DFT results

compound & space group & case & method & remark & result \\
\hline
BaSrAl4O8 & Imm2 & - & r²SCAN & - & mean atomic volume 13.8 Å3/atom \\
YKTe$_{2}$ & R$\bar{3}$m, no. 166 & (10$\bar{1}$4) surface plane & r²SCAN+rVV10 & - & IP 4.80 eV \\
Rh$_{8}$Ti & I4/mmm, no. 139 & - & r²SCAN & - & mean atomic volume 13.9 Å3/atom \\
SnHfO$_{4}$ & P2/c, no. 13 & - & HSE & - & computed energy band gap 5.20 eV \\
Al$_{4}$Ag$_{4}$Sc$_{3}$ & Immm, no. 71 & (103) surface plane & r²SCAN & - & work function 3.38 eV \\
Au$_{4}$LaSr$_{3}$ & Im$\bar{3}$m, no. 229 & - & r²SCAN & - & E$_{f}$ -0.79 eV per atom \\
Nb$_{2}$HfC$_{2}$ & Immm, no. 71 & - & r²SCAN & - & compression modulus 214 GPa \\
EuNi2Ga3 & Cmcm & - & r²SCAN & - & elastic shear modulus 51.2 GPa; Young's modulus 131 GPa \\
AlOs$_{2}$Sm$_{2}$ & Immm, no. 71 & - & the free ion's multiplets & - & μ$_{eff}$ (free f ion, 300 K) 1.6 Bohr magnetons \\
CoHfGe$_{2}$ & P4/nmm, no. 129 & - & r²SCAN & - & mean atomic volume 15.8 Å3/atom \\
NpSmO$_{4}$ & Fddd, no. 70 & - & r²SCAN & - & E$_{f}$ -3.61 eV per atom \\
Al$_{3}$Mn & Cmcm, no. 63 & (001) surface plane & r²SCAN & - & work function 4.42 eV \\
AlAgGeTe$_{4}$ & I$\bar{4}$, no. 82 & - & r²SCAN & - & E$_{f}$ -0.28 eV per atom \\
bcc SeF$_{6}$ & - & - & HSE & - & computed energy band gap 6.93 eV \\
NiTi$_{2}$ & Fd$\bar{3}$m, no. 227 & - & r²SCAN & the magnetic order is undecided & net magnetization 0.09 μ_B/atom \\
Sr$_{3}$SiS$_{4}$ & Pmmm, no. 47 & - & HSE & - & computed minimum direct energy gap 1.85 eV \\